DFT results

[r2SCAN] La2SnSe (I41/amd, No. 141): work of adhesion Wad on Ag(001) (r2SCAN) = 1.11 J m-2, r2SCAN interface energy with Ag(001) = 0.47 J m-2, ratio of work of adhesion to work of cohesion for the interface with Ag(001) (DFT-r2SCAN) = 0.55
[r2SCAN] B-type Sc2O3 (C2/m, No. 12): work of adhesion Wad on Ag(001) (r2SCAN) = 0.30 J m-2, r2SCAN interface energy with Ag(001) = 1.54 J m-2, ratio of work of adhesion to work of cohesion for the interface with Ag(001) (DFT-r2SCAN) = 0.15
[r2SCAN] Ruddlesden–Popper Ba3Sn2O7, partner: Ag(001), face: (0 0 1): work of adhesion Wad on Ag(001) (r2SCAN) = 0.33 J m-2, ratio of work of adhesion to work of cohesion for the interface with Ag(001) (DFT-r2SCAN) = 0.17, r2SCAN interface energy with Ag(001) = 1.20 J m-2